Computed values

* orthorhombic Bi1 O4 Se2 Y3 in Amm2: DFT-PBE directionally averaged hole effective mass (harmonic mean) 0.622 m₀
* wurtzite BN, +1.5% isotropic strain within the (0001) plane: mBJ directionally averaged hole effective mass (harmonic mean) 0.727 m₀
* Sr2SeSO2 in Cc, +3% biaxial strain in the (001) plane: GLLB-SC (remark: doubtful) directionally averaged hole effective mass (harmonic mean) 2.110 m₀
* Sr2HgP2 in Ibam: PBE+D3 directionally averaged hole effective mass (harmonic mean) 0.308 m₀
* tetragonal S3 W1 in P4̄2₁m, pressurized to 1.5 GPa: rev-vdW-DF2 directionally averaged hole effective mass (harmonic mean) 0.770 m₀
* orthorhombic Al4 N5 Y1 in Immm: DFT-PBE directionally averaged hole effective mass (harmonic mean) 0.447 m₀
* LaBi2AlO6 in Pmn21: DFT-r2SCAN (remark: doubtful) directionally averaged hole effective mass (harmonic mean) 1.478 m₀
* tetragonal Bi2 Cl1 O4 Y1 in P4/mmm, +2.25% strain applied along the [001] axis: DFT-PBE (remark: doubtful) directionally averaged hole effective mass (harmonic mean) 1.048 m₀
* 1T-HfSe₂ in P3̄m1, -0.5% isotropic strain within the (0001) plane: vdW-DF2 directionally averaged hole effective mass (harmonic mean) 0.636 m₀, E_strained − E_unstrained 0.579 meV per atom, average in-plane normal stress (+ tensile, − compressive) -0.679 GPa
* beta-BiI in C2/m: revPBE+D3 directionally averaged hole effective mass (harmonic mean) 0.656 m₀
* orthorhombic ordered Al₀.₅Ga₀.₅As₀.₅P₀.₅ in Pmm2: r²SCAN+rVV10 directionally averaged hole effective mass (harmonic mean) 0.246 m₀
* orthorhombic Cu2 O3 Si1 in Cmc2₁: DFT-PBE (remark: doubtful) directionally averaged hole effective mass (harmonic mean) 2.109 m₀
* rhombohedral ordered Ga₀.₂Al₀.₈P in R3m: DFT-PBEsol directionally averaged hole effective mass (harmonic mean) 0.316 m₀
* monoclinic HfO2 in P21/c: DFT-r2SCAN directionally averaged hole effective mass (harmonic mean) 2.485 m₀
* trigonal ordered MoSe₁.₅Te₀.₅ in P3m1: DFT (LDA) directionally averaged hole effective mass (harmonic mean) 1.218 m₀
* cubic O3 Pb1 Zr1 in Pm3̄m, lattice fixed to that of PbTiO₃: SCAN directionally averaged hole effective mass (harmonic mean) 0.393 m₀
* tetragonal Ca1 Cl4 Sn1 in P4/nmm, pressurized to 3 GPa: GLLB-SC directionally averaged hole effective mass (harmonic mean) 1.629 m₀
* monoclinic ordered W₀.₂₅Mo₀.₇₅O₃ in Pm, -2.4% strain applied along the [100] axis: rev-vdW-DF2 directionally averaged hole effective mass (harmonic mean) 1.711 m₀, E_strained − E_unstrained 4.787 meV per atom, uniaxial stress σ (positive in tension) -5.113 GPa
* α-Si₃N₄, +1% isotropic strain within the (0001) plane: DFT-PBEsol (remark: doubtful) directionally averaged hole effective mass (harmonic mean) 1.317 m₀
* cubic ordered Mg₀.₅Hg₀.₅In₂S₄ in F4̄3m, +1.5% isotropic strain within the (110) plane: DFT-PBEsol directionally averaged hole effective mass (harmonic mean) 1.023 m₀, E_strained − E_unstrained 3.667 meV per atom, average in-plane normal stress (+ tensile, − compressive) 1.715 GPa
* monoclinic Hf1 Mg1 O3 in C2/m: WC directionally averaged hole effective mass (harmonic mean) 2.864 m₀
* tetragonal ordered Hf₀.₅Zr₀.₅O₂ in P4̄m2, +0.8% strain applied along the [110] axis: DFT-r2SCAN (remark: doubtful) directionally averaged hole effective mass (harmonic mean) 1.533 m₀
* MgCrO4 in Cmcm: DFT-PBEsol directionally averaged hole effective mass (harmonic mean) 2.001 m₀
* Ruddlesden–Popper Sr₃Ti₂O₇ in I4/mmm, -0.8% strain applied along the [110] axis: optB88-vdW directionally averaged hole effective mass (harmonic mean) 1.431 m₀
* monoclinic Pt1 S4 Zr1 in P2/c, pressurized to 1 GPa: PBE+D3(BJ) (remark: doubtful) directionally averaged hole effective mass (harmonic mean) 0.730 m₀
* K2GeBr6 in P4/mnc, on the lattice of K2SnBr6: DFT-r2SCAN (remark: doubtful) directionally averaged hole effective mass (harmonic mean) 1.385 m₀
* orthorhombic In2 O5 Pb2 in Ima2: RPBE directionally averaged hole effective mass (harmonic mean) 1.276 m₀
* chalcopyrite ZnSnP2 in I-42d: DFT-r2SCAN directionally averaged hole effective mass (harmonic mean) 0.185 m₀
* monoclinic La1 Li4 N4 Nb1 in P2/m: DFT-r2SCAN directionally averaged hole effective mass (harmonic mean) 0.534 m₀
* rhombohedral Al1 In1 O3 in R3m, -1% isotropic strain within the (112̄0) plane: AM05 (remark: doubtful) directionally averaged hole effective mass (harmonic mean) 1.504 m₀
* rhombohedral Ca1 N2 Sc1 Tl1 in R3m: DFT-PBE directionally averaged hole effective mass (harmonic mean) 1.917 m₀
* chalcopyrite MgSiP2 in I-42d, +3% biaxial strain in the (001) plane: mBJ directionally averaged hole effective mass (harmonic mean) 0.416 m₀